{"formula": "stepped Si(001)-(2×1) with rebonded SB steps, H-terminated except at the reaction site", "case": "reaction Sb(CH3)3(g) → Sb(CH3)2* + CH3* (dissociative adsorption) at two neighbouring rebonded atoms at a step's foot (bare Si and bare Si), 4.73 nm² cell", "xc": "r²SCAN+rVV10", "TS distance between the Sb and Si atoms that become bonded [Å]": 2.86, "TS distance between the C and Si atoms that become bonded [Å]": 2.56, "TS bond length of the Sb–C bond that is cleaved [Å]": 2.52, "lower bound on the imaginary mode frequency at the first-order saddle point [1/cm]": 334}
{"formula": "hydroxylated α-Al2O3(0001), with 15.3 bridging OH per nm²", "case": "O atom (in Cl3MoO; bonded to Mo) of the adsorbed product of the step O-H* + MoOCl4 → O-MoOCl3* + HCl, coverage 0.73 per nm²", "xc": "PBEsol ΔSCF on r²SCAN+rVV10 geometries", "remark": "not checked against measurements; the product may have lower forms; less sure, as electrons probably drifted into a level that the hole pulls down", "O 1s CLS vs. Mo-bonded O in gas-phase MoOCl₄ [eV]": -4.02}
{"formula": "monoclinic HfO₂, space group P21/c, with Si substituted on 6.25% of the cation sublattice", "case": "clamped to the polar phase's (001) plane at -1% biaxial strain, in its own lowest orientation, one quasi-random Hf30Si2O64 cell", "xc": "HSE06 on r²SCAN+rVV10 geometries", "remark": "not checked against measurements; the monoclinic phase is strongly distorted", "calculated energy band gap (counting any defect levels) [eV]": 5.94}
{"formula": "single Sn_Si defect 1.9 Å beneath the Si-terminated NbSi₂(10-12) surface", "xc": "r²SCAN+rVV10 on rescaled rev-vdW-DF2 geometries", "remark": "the same calculation in rev-vdW-DF2 missed its lab check on pure metals", "E_sub (Sn replacing Si, solid α-Sn and solid Si references) [eV]": 1.62, "segregation energy E_seg with respect to the same type of site at a depth of 4.1 Å (negative if this site is favoured) [eV]": 0.12}
{"formula": "AlB2-type ZrB₂", "sg": "P6/mmm", "case": "r2SCAN structure", "xc": "r²SCAN + Boltzmann transport with a constant mean free path", "remark": "not checked against measurements", "orbital magnetoresistance with the field perpendicular to the current (three-axis average, field × mean free path = 100 T nm) [%]": 1.9, "orbital magnetoresistance with the field perpendicular to the current (three-axis average, field × mean free path = 1000 T nm) [%]": 78, "orbital Δρ/ρ (B ∥ I, three-axis average, Bℓ = 100 T nm) [%]": 1.6, "orbital Δρ/ρ (B ∥ I, three-axis average, Bℓ = 1000 T nm) [%]": 43}
{"formula": "single iridium adatom on a bare GaN(10-10) surface", "xc": "transition-state theory on HSE06//r²SCAN+rVV10 with r²SCAN+rVV10's prefactor", "remark": "the same calculation in r2SCAN+rVV10 missed its lab check on barriers; assumes that the spin changes freely along the path", "surface-diffusion hop rate per path, second-lowest-barrier direction, 25 °C [s⁻¹]": 2.3e-16, "surface-diffusion hop rate per path, second-lowest-barrier direction, 100 °C [s⁻¹]": 1.1e-10, "surface-diffusion hop rate per path, second-lowest-barrier direction, 250 °C [s⁻¹]": 0.00031, "surface-diffusion hop rate per path, second-lowest-barrier direction, 400 °C [s⁻¹]": 1.2}
{"formula": "the Σ3 (110)/(114)[1-10] asymmetric tilt grain boundary in bcc W", "xc": "PBEsol with spin–orbit coupling + Landauer transport", "remark": "the same calculation in r2SCAN missed its lab check", "area-normalized resistance [fΩ m²]": 1.76, "⟨R⟩ for electrons impinging from the (110) grain [%]": 56.1, "⟨R⟩ for electrons impinging from the (114) grain [%]": 59.3, "Landauer conductance per unit area [×10¹⁵ S/m²]": 0.3286}
{"formula": "Si₃₆F₈O₆₈ model of FSG (SiOF) containing 7 atom % F", "case": "reaction Si-O + HF → Si-F + H-O of one molecule with one Si-O bond, at one 1.63 Å bond picked for a low product, with the attacked Si bonded to 4 O, and the leaving O to 2 Si at an angle of 123° to the bond", "xc": "r²SCAN+rVV10", "remark": "not checked against measurements; the glass is a bond-switching model", "E(pre-reaction complex) − E(empty glass) − E(free molecule) [eV]": -0.45}